transition-state theory on optB88-vdW//r²SCAN+rVV10 predicts that the reaction [C4H9S]* + WCl5 → Cl* + [C4H9S]WCl4 at a full inhibitor layer of butanethiol (bound by BuSH → C4H9S* + ½ H2; 5.6 per nm²) on bare (100) face of TiN (1.78 nm² cell, gas at 10 Pa) (remark: not checked against measurements; from a constrained structure, not a true saddle; in the adsorbed product the ligand only bridges to the surface; other bonds change too; the reference layer relaxed to a lower form; the top may be a constrained point on the way into the layer; with estimated vibrations) has a log10 of the reverse rate constant in s⁻¹ (400 °C) of 1.2.